Calculated properties

Within HSE06 ΔSCF on r2SCAN geometries, an O atom (neighbours In at 2.09 Å (which has 6 O), In at 2.14 Å (6 O), In at 2.23 Å (5 O); 2.82 Å from the defect) at interstitial H (charge -1; as H on metal; nearest metals Zn at 1.7 Å, In at 1.9 Å, Zn at 2.5 Å, Zn at 3.2 Å and In at 3.3 Å) in amorphous In-Zn oxide (In:Zn = 1:1) (remark: not checked against measurements; a learned potential made the glass; usually not the lowest form at this charge; without the cell's charged background, about 0.2 eV higher per unit of positive charge) is found to have an O 1s core-level binding energy shift relative to the O average in the defect-free film of -0.81 eV. Within B3LYP-D4/C-PCM, Si nitride Si-N bond cleavage by H₂PO₄⁻ (SiF₃-NHSiH₃ cluster, aqueous phase) (3 additional explicit H₂O, etchant at 1 mol L⁻¹, associative reaction path) (remark: this method missed its lab check; ωB97M-V's Si-N barriers are far below those from measured etch rates) is found to have a G(top) − G(bottom) at 25 °C for the two points that set the ωB97M-V barrier of 31.4 kJ/mol. Within scalar-relativistic r2SCAN, a pair of neutral P and Sb atoms in vacuum (state: lowest found, energy reference: free atoms) (remark: not checked against measurements) is found to have an interaction energy at a separation of 2.2 Å of -3.483 eV. HCOO* dissociation to HCO* + O* at the (101̄1) surface of ruthenium was studied in rev-vdW-DF2, where its O-C bond length in the transition state (breaking bond) equals 1.88 Å, its imaginary frequency of the transition state (magnitude, rigid slab) equals 406 1/cm, its total net Bader charge of the adsorbed species in the TS geometry equals -1.10 e and its change in forward activation energy on including zero-point energy equals -0.09 eV. Within ωB97M-V//ωB97X-D3(BJ), gaseous TiCl4 (name: titanium tetrachloride) (remark: not checked against measurements; unsure, as CCSD(T) disagrees) is found to have an EA_adiab of 3.11 eV and a vertical detachment energy (VDE) of the anion of 3.56 eV. Within PBE0-D3(BJ)//ωB97X-D3(BJ), the OH⁻ + Sc(OH) fragmentation channel in DEA to gaseous Sc(OH)₂ (remark: not checked against measurements) is found to have a thermochemical threshold at 0 K of 3.57 eV. Within HSE06, an O vacancy in amorphous In-Ga-Zn oxide (In:Ga:Zn = 10:1:1) (177-atom sample no. 7) (remark: a learned potential made the glass; not checked against measurements; the highest saddle's energy is only estimated; corrected for the glass's own relaxation) is found to have an Em (long-range, from the deepest site), q = +2 of 1.16 eV. Within r²SCAN, an O atom (bonded to 3 In; 3.77 Å from the defect) at interstitial H (charge -1; as H on metal; nearest metals In at 1.9 Å, In at 2.1 Å, In at 2.9 Å, In at 3.0 Å and Zn at 3.4 Å) in amorphous phase of In-Ga-Zn-O with 4:1:1 cation stoichiometry (remark: not checked against measurements; a learned potential made the glass; usually not the lowest form at this charge; without the cell's charged background, about 0.2 eV higher per unit of positive charge; with the core hole its sign may differ) is found to have an initial-state O 1s core-level shift (CLS) from the mean O binding energy in the defect-free film of -0.53 eV and an O 1s BE shift (initial state only, same atom, defective minus pristine) of 0.10 eV. the BH(NCO) + H channel of gas-phase BH₂(NCO) dissociation was studied in r2SCAN-D4//ωB97X-D3(BJ) (remark: not checked against measurements), where its bond dissociation energy D_0 equals 4.11 eV. Within r2SCAN+rVV10, wurtzite Al0.75Sc0.25N with Y on 8.33% of the cation sites ((0001) film at +3% biaxial strain, one quasi-random Al32Sc12Y4N48 cell) (remark: not checked against measurements) is found to have an a-axis lattice parameter of 3.382 Å and a cell length c of 4.843 Å. the gas-phase dissociative electron attachment e⁻ + CrO2F → CrOF⁻ + O was studied in CCSD(T)//ωB97X-D3(BJ) (remark: not checked against measurements; a large triples correction; spin-contaminated), where its thermochemical threshold at 0 K equals 3.34 eV. A Ga atom (bonded to 4 O at 1.85 to 1.97 Å) in amorphous Ga-Zn mixed oxide with a molar Ga-to-Zn ratio of 5:1 (pristine, quenched model 1) was studied in r²SCAN (remark: such values missed their lab check; a learned potential made the glass; the sign means little, as η is near 1), where its nuclear quadrupole coupling constant C_Q of ⁷¹Ga equals -16.5 MHz and its electric field gradient asymmetry parameter equals 0.92. a free-standing (010) film of 6 cation layers cut from polar orthorhombic (Pca21) HfO2 (polar axis c, with 1 × (O replaced by NH) on each face per 26 Å² cell) was studied in one-shot HSE06 on r2SCAN+rVV10 orbitals and geometries (remark: not checked against measurements), where its γ_surf (mean of both faces, relative to the crystal and free NH3 and H2O at 0 K) equals 2.6 J m-2, its energy with respect to the bulk monoclinic (P21/c) phase and isolated NH₃ and H₂O molecules at 0 K equals 770.7 meV per cation, its bulk energy difference ΔE, parent phase minus monoclinic (P21/c) phase equals 71.9 meV per cation and its substitution energy relative to the clean slab, per O replaced by NH, with NH₃ as reactant and H₂O as by-product (negative if exothermic) equals 1.016 eV. Within ωB97X-D3(BJ), gaseous AlH(AsH3) (name: (arsine)hydridoaluminium) (remark: the neutral has a lower form) is found to have a vibrational zero-point energy of 0.786 eV, a min. harmonic vib. freq. of 31 1/cm and a maximum harmonic vibrational wavenumber of 2313 1/cm. interstitial Cl in amorphous In-Ga-O with an In/Ga atomic ratio of 2/1 (relative to ½Cl₂ with EF at the conduction band minimum, for a site whose q = -1 configuration is chloride, Cl bridging two In atoms at 2.51 and 2.53 Å) was studied in HSE06 (remark: a learned potential made the glass; not checked against measurements; one site in one model), where its formation energy at charge -1 equals 0.17 eV. the reaction CoF* → Co* + F* on Co/Si-terminated CoSi(100) was studied in harmonic transition-state theory on optB88-vdW//rev-vdW-DF2 (remark: the same calculation in rev-vdW-DF2 missed its lab check on barriers; the saddle has no imaginary mode on a rigid slab), where its log10 k_fwd (s⁻¹) at 200 °C equals 8.6, its log10 k_fwd (s⁻¹) at 300 °C equals 9.3, its log10 k_fwd (s⁻¹) at 400 °C equals 9.9 and its log10 kb (s⁻¹ per site, unit coverages) at 300 °C equals 9.0. OH adsorbed on α-cristobalite SiO2(101) with 2.4 OSiMe3 and 2.4 OH per nm² (coverage 0.61 per nm², intact) was studied in HSE06-D3//r2SCAN+rVV10 (remark: not checked against measurements; one of several forms of this termination; at best metastable, as a reacted form is lower in r2SCAN+rVV10), where its energy of adsorption, negative when adsorption is favorable equals -0.56 eV. orthorhombic copper germanide (r²SCAN meta-GGA geometry, axes labelled b, c, a from longest to shortest) was studied in GGA-PBEsol, where its ⟨vF⟩ equals 9.21 ×10⁵ m/s. Within ωB97M-V/SMD//B3LYP-D4, the second transition state in the aqueous cleavage of the Si-C bond of Si(OH)3-CH(SiH3)2 (a cluster model of SiC or SiCO) by HF (3 further explicit waters, etchant at 1 mol/L, associative path; at this point: Si-C breaks and 2 H transfers) is found to have a Wiberg bond order (WBO) of the silicon–carbon bond to the leaving group of 0.13, an IAO charge on the central Si atom of 1.97 e and an IAO partial charge of the leaving carbon atom of -1.39 e. Within r2SCAN+rVV10, aniline adsorbed on amorphous Al2O3 with 7.2 F per nm² (non-dissociative adsorption, θ = 0.90 nm⁻²) (remark: one small patch, and a learned potential made the glass; the surface is metastable, as it has a lower form; a bond of the surface opens) is found to have a closest bonding distance of adsorbate N to surface Al of 2.03 Å, a largest change in C-N bond length on adsorption of 0.064 Å and a largest change in N-H bond length on adsorption of 0.016 Å. Within transition-state theory on rev-vdW-DF2//r2SCAN+rVV10, the reaction MoO2Br* + H2 → MoHOBr(OH)* on a-Si₃N₄ (4.3 NH₂/nm², 4.3 NH/nm²) after the reaction N-H* + MoO₂Br₂ → N-MoO₂Br* + HBr (1.16 nm² supercell, gas pressure 10 Pa) (remark: not checked against measurements; a lower path may exist; its edge-sharing tetrahedra may be unusually reactive; one patch of a glass that a learned potential made; the precursor's own reaction is doubtful; the product can fall back, so it assumes a further step that takes 1 s; the slab has a lower form; with estimated vibrations) is found to have a log10 of the site-normalised net rate (s⁻¹) at 150 °C, parallel reactions not considered of -21.7, a log10 of the site-normalised net rate (s⁻¹) at 250 °C, parallel reactions not considered of -19.8, a log10 of the site-normalised net rate (s⁻¹) at 350 °C, parallel reactions not considered of -18.5 and a log10 of the site-normalised net rate (s⁻¹) at 450 °C, parallel reactions not considered of -17.7. The etch step COF2(g) → COF (on 1 O) + F (on 1 Ti) (COF2 breaking its C-F bond) on bare r-TiO₂(110) (r = rutile) (1.15 nm² supercell) was studied in HSE06-D3(BJ)//r2SCAN+rVV10 (remark: not checked against measurements; sensitive to the slab's thickness), where its reactant adsorption energy before reaction (negative means binding) equals -0.66 eV and its energy of the product relative to the separated reactants equals -1.79 eV. orthorhombic Cd2 Sr1 in Imma, No. 74 (r2SCAN-relaxed structure, a < b < c) was studied in GGA-PBEsol, where its resistivity–mean free path product for transport along a, constant-λ approximation equals 18.4 ×10⁻¹⁶ Ω m², its product of bulk resistivity and electron mean free path for current along b, with constant mean free path equals 20.6 ×10⁻¹⁶ Ω m², its resistivity–mean free path product for transport along c, constant-λ approximation equals 19.6 ×10⁻¹⁶ Ω m² and its ρλ (constant λ, from direction-averaged σ) equals 19.5 ×10⁻¹⁶ Ω m². Within r2SCAN-D4/SMD//B3LYP-D4, aqueous-phase H₂SO₅ oxidation of the Ge-H bond in the GeH(GeH₃)₂-H cluster model of Ge (3 more explicit waters, c(etchant) = 1 mol/L, etchant preassembled, oxidation in one step) (remark: this method missed its lab check; the change with temperature is unreliable; B3LYP-D4 and ωB97M-V disagree, so the saddle may be misplaced; ωB97M-V's barriers for Ge and SiGe are far above those from measured etch rates) is found to have a lg(k/s⁻¹) per bond from Eyring theory at 80 °C and c(preassociated etchant) = 1 mol/L of 2.2 and a lg(k/s⁻¹) per bond from Eyring theory at 130 °C and c(preassociated etchant) = 1 mol/L of 2.5. Within LAK + Boltzmann transport with a constant relaxation time, cubic Ag1 Au1 Cd2 in Fm3̄m, No. 225 (geometry optimized at the r²SCAN level) (remark: the same calculation in r2SCAN missed its lab check on Hall coefficients for a constant mean free path; the lattice has imaginary phonons at 295 K in one or more functionals) is found to have an ordinary Hall coefficient R0 in the weak-field limit at 295 K (negative for electron-like carriers) of 0.372 ×10⁻¹⁰ m³/C. antipolar orthorhombic (Pbca) ZrO2 with Al on 12.5% of the cation sites and F on 6.25% of the anion sites (stress-free, one quasi-random Zr28Al4O60F4 cell) was studied in r2SCAN+rVV10, where its average AIM (Bader) charge of Al equals 2.59 e, its average AIM (Bader) charge of Zr equals 2.69 e, its average AIM (Bader) charge of O equals -1.37 e and its average AIM (Bader) charge of F equals -0.83 e. A Ga atom (bonded to 4 O at 1.83 to 1.87 Å) in amorphous phase of In-Ga-Zn-O with 4:2:3 cation stoichiometry (pristine, quenched model 5) was studied in LAK on r2SCAN geometries (remark: such values missed their lab check; a learned potential made the glass), where its nuclear quadrupole coupling constant C_Q of ⁷¹Ga equals -8.9 MHz. Within harmonic transition-state theory on optB88-vdW//rev-vdW-DF2, HI* dissociation to H* and I* on the Ni/Si-terminated NiSi(111) surface (remark: the same calculation in rev-vdW-DF2 missed its lab check on barriers; the saddle is mainly another motion than the bond's breaking) is found to have a log10 k_fwd (s⁻¹) at 200 °C of 12.1, a log10 k_fwd (s⁻¹) at 300 °C of 12.2, a log10 k_fwd (s⁻¹) at 400 °C of 12.3, a log10 kb (s⁻¹ per site, unit coverages) at 300 °C of -3.4 and a base-10 logarithm of the reactive sticking coefficient at 300 °C of 0.0. interstitial H near the interface of SiO2 on Si(110) (7.7 Å into the Si from interface 1, bonded to 2 Si at charge +1, bonded to 1 Si at charge -1) was studied in HSE06 (remark: one site in one model; this method missed its lab check; includes rebonding), where its ΔQ = (Σ mi ΔR_i²)^½ between charge states +1 and -1 equals 4.8 amu^½ Å. (3-dimethylaminopropyl)dimethylindium adsorbed on bare β-Ga2O3(010) (non-dissociative adsorption, θ = 0.73 nm⁻²) was studied in ωB97M-V//r2SCAN+rVV10 (remark: not checked against measurements; partly dissociated, with a bond stretched by over 18%; the surface is metastable, as it has a lower form; at best metastable, as a reacted form is lower in r2SCAN+rVV10), where its energy of adsorption, negative when adsorption is favorable equals -3.35 eV. Within r2SCAN on r2SCAN+rVV10 geometries, a Cl atom (in ClMoO2; bonded to Mo) of the adsorbed product of the step O-H* + MoO2Cl2 → O-MoO2Cl* + HCl on hydroxylated (1̄11) surface of monoclinic ZrO₂ with 4.5 bridging OH groups per nm² (areal coverage of 0.75 per square nanometer) (remark: the product may have lower forms) is found to have a Bader effective charge of chlorine in the ground state of -0.51 e, a Q_Bader of Cl (final state, incl. core-hole charge) of 0.12 e and a Bader electrons gained by the adsorbate upon core-hole creation (overestimates the charge transfer) of 0.31. hexagonal Ba3 Cr1 N3 in P6₃/m, No. 176 (geometry optimized at the r²SCAN level) was studied in LAK + Boltzmann transport with a constant mean free path (remark: the same calculation in r2SCAN missed its lab check; the structure isn't fully relaxed; a component's sign depends on the scattering that is assumed; so anisotropic that a polycrystal's value can lie far from the mean; numerically unsure, as it hardly conducts in one direction), where its ordinary Hall effect (OHE) coefficient in a weak a-axis magnetic field at 295 K (negative for electrons) equals -3.52 ×10⁻¹⁰ m³/C, its ordinary Hall coefficient R0 in the low-field limit (T = 295 K, H ∥ c, negative for electrons) equals 535 ×10⁻¹⁰ m³/C and its 295 K ordinary Hall coeff. (low field, avg. over directions, − for electrons, + for holes) equals 176 ×10⁻¹⁰ m³/C.